Computed values

| compound | space group | system | method | calculated bandgap energy [eV] |
|---|---|---|---|---|
| HgKN3O6 | R3 | - | HSE06 | 2.7 |
| Ga4BP5 | R3m | at 3 GPa | RS-DDH | 1.4 |
| ClF | P21/c | - | vdW-DF | 1.7 |
| C12H4Br4O2 | P21/c | - | LDA | 0.9 |
| FeCr2S4 | Fd-3m | +1% uniaxial strain along [001] | PBEsol | 0.0 |
| Mn6Te5S | R3 | -0.8% uniaxial strain along [11-20] | HISS | 1.9 |
| ordered Cd0.375Zn0.625Te | R3m | at 1.5 GPa | r2SCAN | 1.3 |
| Pb3CdSe4 | Amm2 | at 2 GPa | GW (G₀W₀@HSE06) | 0.8 |